According to DFT (r2SCAN), the Mo$_{4}$Fe$_{4}$GeSi$_{3}$(100) surface (space group Pmn2$_{1}$) has a surface energy of 2.6 J/m^2. According to DFT (r2SCAN), the BaCaSi(101) surface (space group Pnma) has a surface energy of 0.6 J/m^2. According to r2SCAN+rVV10, the PdTe$_{2}$O$_{5}$(110) surface (space group C2/c) has a surface energy of 0.5 J/m^2. At the DFT (r2SCAN) level, the PdPt$_{7}$(111) surface (space group Fm$\bar{3}$m) shows a surface energy of 1.7 J/m^2. At the DFT (r2SCAN) level, the Rb$_{6}$BaI$_{8}$(210) surface (space group Fm$\bar{3}$m) shows a surface energy of 0.2 J/m^2. At the DFT (r2SCAN) level, the ZrNi$_{4}$Ag(311) surface (space group F$\bar{4}$3m) (spin-paired calculation) shows a surface energy of 2.3 J/m^2. According to DFT (r2SCAN), the (102) surface of ScTaB4 (space group Immm) has a surface energy of 3.1 J/m^2. According to DFT (r2SCAN), the PbGe$_{2}$O$_{6}$(02$\bar{2}$1) surface (space group P321) (remark: may be polar) has a surface energy of 1.3 J/m^2. At the DFT (r2SCAN) level, the ZrNb$_{3}$Mn$_{8}$(111) surface (space group P$\bar{4}$m2) shows a surface energy of 2.2 J/m^2. At the DFT (r2SCAN) level, the (10-10) surface of Nb3VN4 (space group P63/mmc) shows a surface energy of 2.4 J/m^2. At the DFT (r2SCAN) level, the Cu$_{9}$Co$_{8}$Se$_{16}$(100) surface (space group I$\bar{4}$2m) shows a surface energy of 0.5 J/m^2. At the DFT (r2SCAN) level, the LiAl(SeO$_{4}$)$_{2}$(10$\bar{1}$) surface (space group C2/m) shows a surface energy of 0.4 J/m^2. According to r2SCAN+rVV10, the (11-20) surface of K3CaY3Te7 (space group R3m) has a surface energy of 0.7 J/m^2. At the DFT (r2SCAN) level, the Ca$_{2}$TaWO$_{6}$(010) surface (space group P2$_{1}$/c) shows a surface energy of 1.4 J/m^2. At the DFT (r2SCAN) level, the CsMgAlF$_{6}$(110) surface (space group Imma) shows a surface energy of 0.7 J/m^2. At the DFT (r2SCAN) level, the NbPO$_{5}$(10$\bar{2}$) surface (space group C2/c) shows a surface energy of 0.6 J/m^2. At the DFT (r2SCAN) level, the V$_{3}$PdAu$_{2}$(102) surface (space group Pmmn) (remark: perhaps lowered by a distortion) shows a surface energy of 1.7 J/m^2. According to DFT (r2SCAN), the Mn$_{3}$SiB(10$\bar{1}$0) surface (space group P$\bar{6}$m2) has a surface energy of 1.9 J/m^2. At the DFT (r2SCAN) level, the Co$_{5}$Si$_{3}$(211) surface (space group I4/mcm) shows a surface energy of 1.9 J/m^2. According to DFT (r2SCAN), the HgGa$_{6}$GeAs$_{8}$(311) surface (space group F$\bar{4}$3m) has a surface energy of 0.7 J/m^2. At the DFT (r2SCAN) level, the (110) surface of P3N5 (space group Pna21) (remark: may be polar) shows a surface energy of 1.4 J/m^2. At the DFT (r2SCAN) level, the ThMn$_{4}$Al$_{8}$(100) surface (space group I4/mmm) shows a surface energy of 1.5 J/m^2. According to DFT (r2SCAN), the MnIrSi(201) surface (space group Pnma) has a surface energy of 2.0 J/m^2. According to DFT (r2SCAN), the (031) surface of Ta20Os7Au3 (space group Amm2) has a surface energy of 2.9 J/m^2.